- HfGeO4 (space group I41/amd): MACE-MPA-0 (machine-learned potential) elastic constant C44 74.18 GPa, highest zone-centre vibration of the computed cell 867.2 cm⁻¹, Poisson's ratio (Hill average) 0.329, longitudinal speed of sound in a polycrystal 6.399 km/s, transverse speed of sound in a polycrystal 3.232 km/s, elastic Debye temperature 473.1 K
- Hf$_4$CuGa (space group P4/mcc, tetragonal): DFT-r2SCAN lattice constant a 6.607 Å, lattice constant c 5.243 Å, density 12.29 g/cm³, mean distance to the nearest neighbour 2.732 Å, shortest distance between two atoms 2.622 Å
- HfPd$_3$, slab cut parallel to the (0001) plane, thickness ~12 Å, Ag replacing the outermost Pd atoms: DFT-r2SCAN density of states within about 0.2 eV of the Fermi level 0.360 states/eV per atom
- WPt$_2$ (space group P6/mmm, hexagonal): DFT-r2SCAN density 20.63 g/cm³, mean distance to the nearest neighbour 2.611 Å, mean distance from W to its 14 nearest neighbours 2.872 Å
- GaB$_2$As$_2$Sb (1 0 0) (space group Imm2, orthorhombic), 7.1 Å thick: DFT-r2SCAN electron affinity 4.4 eV
- InGaTe3 (space group P21/c): DFT-HSE06 volume 35 Å³ per atom
- Hf$_2$C (space group P$\bar{3}$m1, trigonal): DFT-r2SCAN bulk modulus 148 GPa
- YPdTl (space group P31m, trigonal), Tl-site In (InTl), substituted fraction x = 1/9: DFT-r2SCAN lattice constant a 7.813 Å, lattice constant c 3.767 Å, mean distance from the doped site to its 4 nearest neighbours 2.807 Å, change in volume per atom -0.181 %
- KAsSeO$_6$ (space group P312, trigonal): HSEsol theoretical widest gap near the Fermi level 4.687 eV, theoretical gap between filled and empty levels 4.687 eV
- TiNb$_4$ (1 1 0) (space group C2/m, monoclinic), 13.0 Å thick: N12 density of states within about 0.2 eV of the Fermi level 1.564 states/eV per atom
- ordered In$_{0.25}$Ga$_{0.125}$Al$_{0.625}$N (space group Cm, monoclinic), neutral missing N atom (VN) (site 6 of 8), periodic cell with 32 atoms: B3LYP theoretical widest gap near the Fermi level 2.247 eV, theoretical gap between filled and empty levels 0.000 eV
- In$_2$AlPAs$_2$ (space group I$\bar{4}$m2, tetragonal): PET-OMAD-S (machine-learned potential) lowest optical phonon at the zone centre (negative if imaginary) 57.57 cm⁻¹